Task: estimate the r2SCAN meta-GGA result for a (11-20) slab of Mg4Pt2GaGe (magnesium platinum gallium germanide) [P-6m2] (6.5 Å film).
Answer: mean distance to the closest neighbouring atom 2.619 Å, vertical distance between the film's topmost and bottommost nuclei 4.766 Å and smallest interatomic separation 2.401 Å

Q: What does r2SCAN meta-GGA give for the (11-20) surface of BaRhAg2In4 [R-3m] (6.9 Å film)?
A: The mean distance to the closest neighbouring atom is 2.873 Å, the vertical distance between the film's topmost and bottommost nuclei is 5.160 Å and the smallest interatomic separation is 2.677 Å.